Crystal; System; Functional; Remark; Result
α-cristobalite SiO2(101) with 4.9 single silanols per nm²; "reaction O-WCl3(OH)* + H2O → O-WCl2(OH)2* + HCl (co-reactant's ligand exchange; following O-H* + WCl5 → O-WCl4* + HCl and then O-WCl4* + H2O → O-WCl3(OH)* + HCl; the grafted W is bonded to one O and one OH of the surface), 1.63 nm² cell"; HSE06-D3(BJ)//r²SCAN+rVV10; not checked against measurements; "adsorption energy before reaction (negative if bound) -1.20 eV; reaction energy (from the separated reactants to the separated products) 0.20 eV; reaction energy (from the separated reactants to the separated products, at the best site found) 0.22 eV; reaction energy (from the separated reactants to the adsorbed products, before desorption) -0.23 eV; desorption energy of the gaseous product 0.42 eV"
GaAs(110) surface, no adsorbates or surface termination groups; reaction WF6 → WF5* + F* (dissociative adsorption), in-plane supercell area 1.35 nm²; rev-vdW-DF2//r²SCAN+rVV10; not checked against measurements; "adsorption energy before reaction (negative if bound) -0.30 eV; reaction energy (from the separated reactants to the product) -0.21 eV"
Ge(110) with a monolayer of H (one on each outermost Ge atom); etch step (*Ge)(*GeH)2Ge• + C2F6(g) → (*Ge)(*GeH)2GeF + CF3(CF2)(g) (the dangling bond taking F from C2F6), A_cell = 1.36 nm²; rev-vdW-DF2//r²SCAN+rVV10; not checked against measurements; "adsorption energy before reaction (negative if bound) -0.18 eV; reaction energy (from the separated reactants to the separated products) 0.52 eV; reaction energy (from the separated reactants to the adsorbed products, before desorption) 0.29 eV; desorption energy of the gaseous product 0.23 eV"
Pt(111) surface, no adsorbates or surface termination groups; reaction W(CO)6 → W(CO)5* + CO* (dissociative adsorption), in-plane supercell area 1.07 nm²; RPBE//r²SCAN+rVV10; "not checked against measurements; its electronic state is in doubt"; "adsorption energy before reaction (negative if bound) -0.06 eV; reaction energy (from the separated reactants to the product) -0.98 eV; reaction energy (from the separated reactants to the product, at the best site found) -1.04 eV"
β-Si3N4(0001) surface with 6.0 NH2/nm² and 6.0 NH/nm²; reaction N-H* + ZrCp(NMe2)3 → N-Zr(NMe2)3* + CpH (first ligand exchange), A_cell = 1.50 nm²; HSE06-D3(BJ)//r²SCAN+rVV10 with a ωB97M-V cluster correction; not checked against measurements; "adsorption energy before reaction (negative if bound) -0.84 eV; reaction energy (from the separated reactants to the separated products) 0.39 eV; reaction energy (from the separated reactants to the adsorbed products, before desorption) 0.21 eV; desorption energy of the gaseous product 0.17 eV"
clean InAs(001)-β2(2×4); "reaction PH2C(CH3)3(g) → PHC(CH3)3* + H* (dissociative adsorption; PHC(CH3)3 goes to the In atom and H to the As atom) at a threefold atom at the trench's edge and the dimer atom that it bears (bare In and bare As), 2.96 nm² cell"; r²SCAN+rVV10; not checked against measurements; "adsorption energy before reaction (negative if bound) -1.16 eV; reaction energy (from the separated reactants to the product) -0.68 eV"
bare rutile TiO2(110); ligand transfer O* + COF2 → O-COF* + F*, which hands F to a top Ti atom (originally bonded to 5 O), 1.15 nm² cell; ωB97M-V//r²SCAN+rVV10; "not checked against measurements; sensitive to the slab's thickness"; "adsorption energy before reaction (negative if bound) -1.28 eV; reaction energy (from the separated reactants to the product) -2.52 eV"
hydroxylated α-Al2O3(0001), with 15.3 bridging OH per nm²; "reaction O-AlH2(NMe3)* + H2O → O-AlH(OH)(NMe3)* + H2 (co-reactant's ligand exchange; following O-H* + AlH3(NMe3) → O-AlH2(NMe3)* + H2; the grafted Al is bonded to one O and one OH of the surface), 1.37 nm² cell"; r²SCAN+rVV10; not checked against measurements; "adsorption energy before reaction (negative if bound) -0.71 eV; reaction energy (from the separated reactants to the separated products) -1.30 eV; reaction energy (from the separated reactants to the separated products, at the best site found) -1.40 eV; reaction energy (from the separated reactants to the adsorbed products, before desorption) -1.41 eV; desorption energy of the gaseous product 0.10 eV"
Si(110) with a monolayer of H (one on each outermost Si atom); etch step (*Si)(*SiH)2Si(CH3) + H2O(g) → (*Si)(*SiH)Si(CH3)(OH) + *SiH2 (H2O breaking the Si-Si chain bond), A_cell = 1.25 nm²; HSE06-D3(BJ)//r²SCAN+rVV10 with a ωB97M-V cluster correction; not checked against measurements; "adsorption energy before reaction (negative if bound) -0.16 eV; reaction energy (from the separated reactants to the product) 0.59 eV"
clean AlN(000-1)-2×2 with Al adatoms; "reaction GeH4(g) → GeH3* + H* (dissociative adsorption; GeH3 goes to the Al adatom and H to the N rest atom) at an adatom and the nearest rest atom (bare Al and bare N), 1.00 nm² cell"; HSE06-D3(BJ)//r²SCAN+rVV10; not checked against measurements; "adsorption energy before reaction (negative if bound) -0.75 eV; reaction energy (from the separated reactants to the product, at the best site found) -3.12 eV"
bare Al(111); reaction SiH4 → SiH3* + H* (dissociative adsorption), 1.10 nm² cell; r²SCAN+rVV10; not checked against measurements; "adsorption energy before reaction (negative if bound) -0.19 eV; reaction energy (from the separated reactants to the product) 0.17 eV"
clean GaN(0001)-2×2 with Ga adatoms; "reaction NH2N(CH3)2(g) → NH2* + N(CH3)2* (dissociative adsorption; NH2 goes to the Ga rest atom and N(CH3)2 to the Ga adatom) at an adatom and the nearest rest atom (bare Ga and bare Ga), 1.05 nm² cell"; r²SCAN+rVV10; not checked against measurements; "adsorption energy before reaction (negative if bound) -1.63 eV; reaction energy (from the separated reactants to the product) -3.58 eV"
(2×1)-reconstructed Si0.5Ge0.5(100) surface with each dimer atom terminated by one hydrogen atom; etch step Cl2(g) → Cl (on the site's neighbour Ge) + Cl (on the site's own Si), with the surface's Si-Ge parted (the first reaction of Cl2 near the Si-Si back bond of (*Ge)(*GeH)(*Si)SiH), at a site with one Si that starts bonded to H at 1.49, Si at 2.36, Ge at 2.40 and Ge at 2.45 Å, 1.22 nm² cell; rev-vdW-DF2//r²SCAN+rVV10; "not checked against measurements; one random arrangement of the alloy"; "adsorption energy before reaction (negative if bound) -0.30 eV; reaction energy (from the separated reactants to the product) -3.05 eV"
TiN(100) surface, no adsorbates or surface termination groups; reaction Ta(NMe2)5 → Ta(NMe2)4* + NMe2* (dissociative adsorption), in-plane supercell area 1.16 nm²; RPBE//r²SCAN+rVV10; not checked against measurements; "adsorption energy before reaction (negative if bound) 2.33 eV; reaction energy (from the separated reactants to the product, at the best site found) 1.38 eV"
zinc-blende ZnS(110), with one H2S for each top Zn, a third of them split into SH and H; "reaction S-H* + Si2Cl6 → S-Si(SiCl3)Cl2* + HCl (first ligand exchange; SiCl3 = trichlorosilyl), 1.22 nm² cell"; r²SCAN+rVV10; "not checked against measurements; the reference surface relaxed to a lower form"; "adsorption energy before reaction (negative if bound) -0.49 eV; reaction energy (from the separated reactants to the separated products) -0.08 eV; reaction energy (from the separated reactants to the separated products, at the best site found) -0.23 eV; reaction energy (from the separated reactants to the adsorbed products, before desorption) -0.40 eV; desorption energy of the gaseous product 0.32 eV"
clean AlAs(001)-c(4×4)β; reaction H2S(g) → SH* + H* (dissociative adsorption) at the two atoms of one dimer (bare As and bare As), the dimer is the middle one of its block, 1.28 nm² cell; r²SCAN+rVV10; not checked against measurements; "adsorption energy before reaction (negative if bound) -0.23 eV; reaction energy (from the separated reactants to the product) 0.83 eV"
β-ZrF4(100); ligand transfer F* + HCOOH → HCOO* + HF, which hands HCOO to a top Zr atom (originally bonded to 6 F), 1.54 nm² cell; r²SCAN+rVV10; not checked against measurements; "adsorption energy before reaction (negative if bound) -1.58 eV; reaction energy (from the separated reactants to the adsorbed products, before desorption) -0.34 eV; reaction energy (from the separated reactants to the separated products, in the surface's lowest form found) -0.51 eV"
otherwise clean GaSb(110); "reaction PH3(g) + CH3* → PH2* + CH4(g) (exchange with a surface group; the molecule's H atom bonds to the surface group's C atom, and the rest of the molecule stays on the surface) at a surface Ga atom, a neighbouring Sb bears H, 1.58 nm² cell"; HSE06-D3(BJ)//r²SCAN+rVV10; not checked against measurements; "adsorption energy before reaction (negative if bound) -1.03 eV; reaction energy (from the separated reactants to the separated products) -0.84 eV; reaction energy (from the separated reactants to the adsorbed products, before desorption) -1.10 eV; desorption energy of the gaseous product 0.26 eV"
(110) facet of MgF2; ligand transfer F* + HCOOH → HCOO* + HF, which hands HCOO to a top Mg atom (originally bonded to 5 F), 1.58 nm² slab cell; rev-vdW-DF2//r²SCAN+rVV10; not checked against measurements; "adsorption energy before reaction (negative if bound) -1.40 eV; reaction energy (from the separated reactants to the separated products) -0.28 eV; reaction energy (from the separated reactants to the adsorbed products, before desorption) -1.41 eV; desorption energy of the gaseous product 1.13 eV"
hydroxylated bixbyite In2O3(111), with 3.4 bridging OH per nm²; reaction OH* + NH3 → NH2* + H2O (surface group's replacement), 1.78 nm² cell; r²SCAN+rVV10; not checked against measurements; "adsorption energy before reaction (negative if bound) -1.12 eV; reaction energy (from the separated reactants to the separated products) 0.31 eV; reaction energy (from the separated reactants to the adsorbed products, before desorption) -0.49 eV; desorption energy of the gaseous product 0.81 eV"
H-covered (000-1) surface of InN; reaction H(g) + H* → H2(g) (abstraction by a radical) at a surface N atom, θ_H = 0.75 ML, cell area 1.30 nm²; r²SCAN+rVV10; not checked against measurements; "adsorption energy before reaction (negative if bound) -0.18 eV; reaction energy (from the separated reactants to the separated products) 0.03 eV; reaction energy (from the separated reactants to the adsorbed products, before desorption) -0.04 eV; desorption energy of the gaseous product 0.07 eV"
clean InSb(110); "reaction Si2H6(g) → SiH3* + SiH3* (dissociative adsorption; SiH3 goes to the In atom and SiH3 to the Sb atom) at two bonded surface atoms (bare In and bare Sb), 1.80 nm² cell"; rev-vdW-DF2//r²SCAN+rVV10; not checked against measurements; "adsorption energy before reaction (negative if bound) -0.45 eV; reaction energy (from the separated reactants to the product) -0.55 eV"
clean InP(001)-2×4 with mixed dimers; "reaction H2Se(g) → SeH* + H* (dissociative adsorption; SeH goes to the In atom and H to the P atom) at the two atoms of one dimer (bare In and bare P), 2.77 nm² cell"; rev-vdW-DF2//r²SCAN+rVV10; not checked against measurements; "adsorption energy before reaction (negative if bound) -0.52 eV; reaction energy (from the separated reactants to the product) -1.24 eV"
hydroxylated monoclinic HfO2(-111), with 2.3 terminal OH and 2.3 bridging OH per nm²; reaction O-H* + TiF4 → O-TiF3* + HF (first ligand exchange), 1.31 nm² cell; HSE06-D3(BJ)//r²SCAN+rVV10; not checked against measurements; "adsorption energy before reaction (negative if bound) -2.97 eV; reaction energy (from the separated reactants to the separated products) -2.02 eV; reaction energy (from the separated reactants to the adsorbed products, before desorption) -2.59 eV; desorption energy of the gaseous product 0.57 eV"